hydroxylated (1-102)-oriented α-Al2O3 slab with 4.1 singly coordinated and 4.1 bridging OH groups per nm², surface Al atom (bonded to 5 O, and to Cl of the adsorbate; 1.6 Å below the adsorbate-free surface's top heavy atom) beside reacted SiCl4 (split into Cl3Si (on O) and Cl (on Al)), surface coverage 0.82 nm⁻² | PBEsol ΔSCF on r²SCAN+rVV10 geometries (remark: its lab check passed, but had no case like this; other products may be lower) | ΔEB(Al 2p3/2) relative to the substrate line: 0.28 eV
amorphous In-Ga-Zn oxide (In:Ga:Zn = 3:2:1), O atom (of a hydroxyl; neighbours In at 2.07 Å (which has 5 O), In at 2.14 Å (6 O); H at 0.976 Å; 0.98 Å from the defect) at interstitial H (charge +1; as a hydroxyl; nearest metals In at 2.6 Å, Ga at 2.6 Å, In at 2.8 Å, In at 3.1 Å and In at 3.1 Å), 1 eV broadening, energy scale calibrated to ZnO's measured peak | r²SCAN with half a core hole (remark: such values missed their lab check; a learned potential made the glass; includes a lasting rearrangement of the glass) | X-ray absorption onset E_onset at the O K edge (0.25 Mb criterion): 533.04 eV | O K-edge absorption centroid position in the 528–548 eV window: 539.93 eV | O K-edge XAS peak position (1st of 2 peaks): 534.6 eV | energy position of oxygen K-edge XANES peak 2 of 2: 539.2 eV